bare Mo(110) versus hydroxylated hexagonal La2O3(0001), with 10.0 OH per nm², initial uptake of MoO2Cl2 with no inhibitor, precursor at 10 Pa by transition-state theory on optB88-vdW//r²SCAN+rVV10 (no better than guessing on published processes) (remark: r2SCAN+rVV10 missed its lab check on sticking probabilities; first steps on ideal surfaces, not a film's selectivity; the limits are for a further step that takes 1 s or no time; the slab has a lower form; this approach missed its lab check on selectivity; uptake on La2O3 may be too high; uptake on Mo(110) may be too high) => lower limit of log10 of the uptake rate on Mo(110) over that on La2O3 (550 °C) 0.0, upper limit of log10 of the uptake rate on Mo(110) over that on La2O3 (550 °C) 1.6
clean (111) face of CoSi2 exposing a Si-Co-Si triple layer, reaction [C5H14NSi]* + Ru(tmm)(CO)3 → [C5H14NSi]Ru(tmm)(CO)2* + CO (Ru(tmm)(CO)3 = tricarbonyl(trimethylenemethane)ruthenium) at a full inhibitor layer of (dimethylamino)trimethylsilane (bound by SiMe3(NMe2) → SiC5H14N* + H*; 2.7 per nm²), less one molecule per cell,, in-plane cell area 1.10 nm², pressure of the gas 10 Pa by transition-state theory on optB88-vdW//r²SCAN+rVV10 (remark: not checked against measurements; from a constrained structure, not a true saddle; with estimated vibrations) => log10 of the rate constant of the reaction from the adsorbed state in s⁻¹ (250 °C) -16.9
a-HfO2 (6.7 OH/nm²), reaction Si2H6 → SiH2(SiH3)* + H*, in-plane cell area 1.19 nm², pressure of the gas 10 Pa by transition-state theory on optB88-vdW//r²SCAN+rVV10 (remark: r2SCAN+rVV10 missed its lab check on sticking probabilities; a lower path may exist; one patch of a glass that a learned potential made; other bonds change too; the product can fall back, so it assumes a further step that takes 1 s; the saddle may be that of another motion; with estimated vibrations) => log10 of the net rate per site in s⁻¹, ignoring competing reactions (150 °C) -13.1, log10 of the net rate per site in s⁻¹, ignoring competing reactions (250 °C) -13.2, log10 of the net rate per site in s⁻¹, ignoring competing reactions (350 °C) -13.2, log10 of the net rate per site in s⁻¹, ignoring competing reactions (450 °C) -13.3
bare TiN(100), reaction [C4H10N]* + Mo(CO)6 → [C4H10N]Mo(CO)5* + CO at a full inhibitor layer of butylamine (bound by BuNH2 → C4H10N* + ½ H2; 5.6 per nm²), 1.78 nm² cell, gas at 10 Pa by transition-state theory on optB88-vdW//r²SCAN+rVV10 (remark: not checked against measurements; from a constrained structure, not a true saddle; with estimated vibrations) => log10 of the reaction probability per collision (250 °C) -40.8
clean W(110), reaction [C4H7O]* + Mo(cht)(CO)3 → [C4H7O]Mo(cht)(CO)2* + CO (Mo(cht)(CO)3 = tricarbonyl(cycloheptatriene)molybdenum) at a full inhibitor layer of butanal (bound by butanal → C4H7O* + ½ H2; 4.0 per nm²), in-plane cell area 1.48 nm², pressure of the gas 10 Pa by transition-state theory on optB88-vdW//r²SCAN+rVV10 (remark: not checked against measurements; a spectator ligand has slipped on or left its metal; an unconfirmed saddle; the top may be a constrained point on the way into the layer; with estimated vibrations) => log10 of the rate constant of the reaction from the adsorbed state in s⁻¹ (250 °C) -12.6
(0001) face of ruthenium with atomic oxygen adsorbed in one of every four hcp hollows (2×2 periodicity), reaction HfCl4 → HfCl3* + Cl* at a full inhibitor layer of aniline (bound by aniline → C6H6N* + ½ H2; 4.0 per nm²), in-plane cell area 1.76 nm², pressure of the gas 10 Pa by transition-state theory on optB88-vdW//r²SCAN+rVV10 (remark: not checked against measurements; an inhibitor lifts off the surface, over an unknown barrier; from a constrained structure, not a true saddle; includes a rearrangement of the surface; the inhibitors move aside, over an unknown barrier; the top may be a constrained point on the way into the layer; with estimated vibrations) => Arrhenius activation energy of the reaction from the adsorbed state (250 °C) 1.03 eV, log10 of the rate constant of the reaction from the adsorbed state in s⁻¹ (250 °C) 2.8, log10 of the forward rate per site in s⁻¹, ignoring the reverse reaction (250 °C) -5.8
disordered RuO2 layer on Ru(0001), with 3.8 OH per nm² (a model of ruthenium's native oxide), carrying the product of O-H* + Mo(NMe2)4 → O-Mo(NMe2)3* + HNMe2, reaction Mo(NMe2)3* + H2 → MoH(NMe2)2* + HNMe2, in-plane cell area 1.57 nm², pressure of the gas 10 Pa by transition-state theory on r²SCAN+rVV10 (remark: not checked against measurements; one patch of a glass that a learned potential made; the precursor's own reaction is doubtful) => log10 of the net rate per site in s⁻¹, ignoring competing reactions (150 °C) -18.0, log10 of the net rate per site in s⁻¹, ignoring competing reactions (250 °C) -14.1, log10 of the net rate per site in s⁻¹, ignoring competing reactions (350 °C) -11.4, log10 of the net rate per site in s⁻¹, ignoring competing reactions (450 °C) -9.4
native cobalt oxide, modelled as wurtzite CoO(0001) with 5.7 bridging OH/nm², reaction Ru(PhEt)(Et-chd) → Ru(PhEt)* + Et-chd (Ru(PhEt)(Et-chd) = (1-ethyl-1,4-cyclohexadiene)(ethylbenzene)ruthenium), in-plane cell area 1.40 nm², pressure of the gas 10 Pa by transition-state theory on r²SCAN+rVV10 (remark: this method missed its lab check on sticking probabilities; a lower path may exist; crowded by its periodic images) => log10 of the net rate per site in s⁻¹, ignoring competing reactions (150 °C) -4.9, log10 of the net rate per site in s⁻¹, ignoring competing reactions (250 °C) -4.1, log10 of the net rate per site in s⁻¹, ignoring competing reactions (350 °C) -3.6, log10 of the net rate per site in s⁻¹, ignoring competing reactions (450 °C) -3.2
amorphous SiO2 with 4.1 OH per nm², reaction [C6H5O]* + HfCl4 → Cl* + [C6H5O]HfCl3 at a full inhibitor layer of phenol (bound by phenol + OH* → C6H5O* + H2O; 4.1 per nm²), less one molecule per cell,, 1.45 nm² cell by HSE06-D3(BJ)//r²SCAN+rVV10 (remark: not checked against measurements; one patch of a glass that a learned potential made; the slab has a lower form) => reaction energy (from the separated reactants to the adsorbed products) -0.26 eV, reaction energy (from the separated reactants to the separated products) 0.68 eV
amorphous Si3N4 with 4.3 NH2 and 4.3 NH per nm², reaction [C8H17O3P]H* + Ru(EtCp)2 → [C8H17O3P]Ru(EtCp)* + EtCpH (Ru(EtCp)2 = bis(ethylcyclopentadienyl)ruthenium) at a full inhibitor layer of octylphosphonic acid (bound by OctPO3H2 + NH2* → PC8H18O3* + NH3; 4.3 per nm²), 1.16 nm² cell by optB88-vdW//r²SCAN+rVV10 (remark: not checked against measurements; from a constrained structure, not a true saddle; its edge-sharing tetrahedra may be unusually reactive; one patch of a glass that a learned potential made; the slab has a lower form) => transition-state energy (relative to the separated reactants) 7.05 eV, activation barrier (from the adsorbed state) 7.87 eV
a-Al2O3 (7.2 OH/nm²), reaction O-H* + MoCl5 → O-MoCl4* + HCl at a full inhibitor layer of FC6H4NH2 (bound by FC6H4NH2 + OH* → C6H5NF* + H2O; 3.6 per nm²), less one molecule per cell,, A = 1.11 nm² per cell by optB88-vdW//r²SCAN+rVV10 (remark: not checked against measurements; one patch of a glass that a learned potential made; other bonds change too; the slab has a lower form) => reaction energy (from the separated reactants to the adsorbed products) -0.96 eV, reaction energy (from the separated reactants to the separated products) -0.95 eV
clean Mo(110), reaction MoF6 → MoF4* + F* + F* at a full inhibitor layer of pyridine (bound by pyridine → C5H4N* + ½ H2; 4.6 per nm²), A = 1.54 nm² per cell by optB88-vdW//r²SCAN+rVV10 (remark: not checked against measurements; the inhibitors move aside, over an unknown barrier; the top may be a constrained point on the way into the layer) => transition-state energy (relative to the separated reactants) -1.39 eV
clean Cu(111), reaction [C8H17O3P]H* + HfCl4 → [C8H17O3P]HfCl3* + HCl at a full inhibitor layer of octylphosphonic acid (bound by OctPO3H2 → PC8H18O3* + ½ H2; 5.4 per nm²), less one molecule per cell,, A = 1.48 nm² per cell by optB88-vdW//r²SCAN+rVV10 (remark: not checked against measurements; the reference layer relaxed to a lower form; the top may be a constrained point on the way into the layer) => transition-state energy (relative to the separated reactants) 0.61 eV
amorphous WO3 with 4.1 OH per nm² (a model of tungsten's native oxide), carrying the product of O-H* + Ru(EtCp)(dmpd) → O-Ru(EtCp)* + Hdmpd, reaction Ru(EtCp)* + H2 → RuH(EtCp)* + H* (with that H on an atom that held the fragment), in-plane cell area 1.46 nm², pressure of the gas 10 Pa by transition-state theory on optB88-vdW//r²SCAN+rVV10 (remark: not checked against measurements; one patch of a glass that a learned potential made; the adsorbed and transition states count from slightly different forms of the surface; the precursor's own reaction is doubtful; the product can fall back, so it assumes a further step that takes 1 s; the reference surface relaxed to a lower form) => log10 of the net rate per site in s⁻¹, ignoring competing reactions (150 °C) -16.3, log10 of the net rate per site in s⁻¹, ignoring competing reactions (250 °C) -15.2, log10 of the net rate per site in s⁻¹, ignoring competing reactions (350 °C) -14.5, log10 of the net rate per site in s⁻¹, ignoring competing reactions (450 °C) -13.9
clean Rh(111), bis(ethylcyclopentadienyl)ruthenium adsorbed on a full inhibitor layer of (dimethylamino)trimethylsilane (bound by SiMe3(NMe2) → SiC5H14N* + ½ H2; 2.0 per nm²), less one molecule per cell,, A = 0.99 nm² per cell by transition-state theory on r²SCAN+rVV10 (remark: not checked against measurements; crowded by its periodic images; r2SCAN+rVV10's magnetism here may be an artefact; with estimated vibrations) => Arrhenius activation energy of molecular desorption (250 °C) 1.09 eV, log10 of the prefactor of molecular desorption in s⁻¹ (250 °C) 18.2, log10 of the rate constant of molecular desorption in s⁻¹ (150 °C) 5.3, log10 of the rate constant of molecular desorption in s⁻¹ (250 °C) 7.8, log10 of the rate constant of molecular desorption in s⁻¹ (350 °C) 9.4
clean Co(0001), reaction Co(CO)3(NO) → O* + C3CoNO3*, A = 0.84 nm² per cell by optB88-vdW//r²SCAN+rVV10 (remark: r2SCAN+rVV10 missed its lab check on barriers) => activation barrier (from the adsorbed state) 0.61 eV, transition-state energy (relative to the separated reactants) -1.91 eV
hydroxylated monoclinic ZrO2(-111), with 4.5 bridging OH per nm², carrying the product of Ru(dmbd)(CO)3 → Ru(dmbd)(CO)2* + CO, reaction Ru(dmbd)(CO)2* + H2 → RuH(CO)2(dmbd·H)*, 1.33 nm² cell by HSE06-D3(BJ)//r²SCAN+rVV10 (remark: not checked against measurements) => reaction energy (from the separated reactants to the adsorbed products) 0.35 eV
bare Ge(100), with buckled dimers (p(2×2)), reaction Si2H6 → SiH2(SiH3)* + H*, 1.28 nm² cell by HSE06-D3(BJ)//r²SCAN+rVV10 (remark: not checked against measurements) => reaction energy (from the separated reactants to the adsorbed products) -1.63 eV
a-TiO2 (4.1 OH/nm²), reaction O-[C3H9Si]* + TiCl4 → O-TiCl3* + [C3H9Si]Cl at a full inhibitor layer of (dimethylamino)trimethylsilane (bound by SiMe3(NMe2) + H* → SiC3H9* + C2H7N; 3.4 per nm²), in-plane cell area 1.46 nm², pressure of the gas 10 Pa by transition-state theory on ωB97M-V//r²SCAN+rVV10 (remark: not checked against measurements; one patch of a glass that a learned potential made; with estimated vibrations) => log10 of the net rate per site in s⁻¹, ignoring competing reactions (150 °C) -5.6, log10 of the net rate per site in s⁻¹, ignoring competing reactions (250 °C) -4.1, log10 of the net rate per site in s⁻¹, ignoring competing reactions (350 °C) -3.6
TiN(100) (bare) vs. a-Si3N4 (NH2: 4.3 nm⁻², NH: 4.3 nm⁻²), initial uptake of (ethylcyclopentadienyl)(pyrrolyl)ruthenium with no inhibitor, partial pressure of the precursor: 10 Pa by transition-state theory on rev-vdW-DF2//r²SCAN+rVV10 (no better than guessing on published processes) (remark: this method missed its lab check on sticking probabilities; first steps on ideal surfaces, not a film's selectivity; one patch of a glass that a learned potential made; the slab has a lower form; this approach missed its lab check on selectivity; uptake on Si3N4 may be too high; uptake on TiN(100) may be too high) => log10 of the uptake rate on TiN(100) over that on Si3N4 (150 °C) 9.0, log10 of the uptake rate on TiN(100) over that on Si3N4 (250 °C) 7.4, log10 of the uptake rate on TiN(100) over that on Si3N4 (350 °C) 6.3
Mo native oxide, modeled as a-MoO3 with 4.1 OH/nm², MoO2Cl2 adsorbed on a full inhibitor layer of ethanol (bound by EtOH + OH* → C2H5O* + H2O; 3.4 per nm²), in-plane cell area 1.46 nm², pressure of the gas 10 Pa by transition-state theory on rev-vdW-DF2//r²SCAN+rVV10 (remark: not checked against measurements; one patch of a glass that a learned potential made; with estimated vibrations) => log10 of the equilibrium fractional coverage by the intact molecule, ignoring reactions (400 °C) -9.4
bare C54-TiSi2(001), reaction C6H6N* + H2 → aniline + H* at a full inhibitor layer of aniline (bound by aniline → C6H6N* + H*; 4.5 per nm²), 1.57 nm² cell by rev-vdW-DF2//r²SCAN+rVV10 (remark: r2SCAN+rVV10 missed its lab check on layers' densities and losses; the slab has a lower form) => activation barrier (from the adsorbed state) 0.99 eV, transition-state energy (relative to the separated reactants) 0.85 eV
(2×1)-reconstructed Si(100) with each dimer capped by one NH2 and one H (NH2 groups all on the same side of the row), reaction [C4H9S]* + Hf(NMe2)4 → NMe2* + [C4H9S]Hf(NMe2)3 (Hf(NMe2)4 = tetrakis(dimethylamido)hafnium) at a full inhibitor layer of butanethiol (bound by BuSH + NH2* → C4H9S* + NH3; 3.4 per nm²), A = 1.18 nm² per cell by r²SCAN+rVV10 => reacting Hf-S distance at the transition state 2.62 Å, reacting N-Si distance at the transition state 1.88 Å, reacting Hf-N distance at the transition state 2.86 Å, reacting S-Si distance at the transition state 2.97 Å
AlN(0001) with θ(NH2) = 0.75 and θ(NH3) = 0.25 on top-layer Al, holding the chemisorbed fragment from N-H* + MoOF4 → N-MoOF3* + HF, reaction MoOF3* + H2 → MoHF3(OH)*, in-plane cell area 1.00 nm², pressure of the gas 10 Pa by transition-state theory on optB88-vdW//r²SCAN+rVV10 (remark: not checked against measurements; the adsorbed and transition states count from slightly different forms of the surface; the polar slab has an unscreened field; the precursor's own reaction is doubtful; the reference surface relaxed to a lower form; with estimated vibrations) => log10 of the rate constant of the reaction from the adsorbed state in s⁻¹ (250 °C) -7.4
clean Pt(111), MoO2Cl2 adsorbed on a full inhibitor layer of acetic acid (bound by AcOH → C2H3O2* + ½ H2; 7.2 per nm²), in-plane cell area 1.67 nm², pressure of the gas 10 Pa by transition-state theory on optB88-vdW//r²SCAN+rVV10 (remark: not checked against measurements; with estimated vibrations) => log10 of the equilibrium fractional coverage by the intact molecule, ignoring reactions (400 °C) -8.6
bare cubic TaN(100), distorted, reaction Hf(NMe2)4 → C8H23HfN4* + H* (by C-H scission, on the surface's metal atoms; Hf(NMe2)4 = tetrakis(dimethylamido)hafnium) at a full inhibitor layer of bis(dimethylamino)dimethylsilane (bound by SiMe2(NMe2)2 → SiC4H12N* + C2H6N*; 1.3 per nm²), less one molecule per cell,, 1.54 nm² cell by r²SCAN+rVV10 (remark: not checked against measurements; its electronic state is in doubt; the ideal slab's distortion is peculiar to this cell) => transition-state energy (relative to the separated reactants) -3.60 eV, shift of the transition-state energy by the inhibitor (inhibited less uninhibited surface, each at its best site) -0.17 eV, reaction energy (from the separated reactants to the adsorbed products) -4.38 eV